crystal, symmetry, system, method, remark, static dielectric constant
Mg3CdO2S2, C2, -, GGA-PBEsol, -, 8.3
La3 S8 Y1, "P1, No. 1", -, GGA-PBEsol, -, 15.0
Ca1 O3 Pd1, "P6_3mc, No. 186", -, GGA-PBEsol, -, 17.1
Ca2 Cl5 Rb1, "Immm, No. 71", P = 4.5 GPa, r²SCAN, -, 6.2
Al6 Ga1 In1 N8, "P3m1, No. 156", -, GGA-PBEsol, doubtful, 9.6
K2NiF4-type dicalcium silicate, -, -, GGA-PBEsol, -, 16.1
KCdYF6, P312, -, r²SCAN, -, 6.0
Ga1 Ge1 K1 S2 Se2, "C2, No. 5", -, GGA-PBEsol, -, 8.5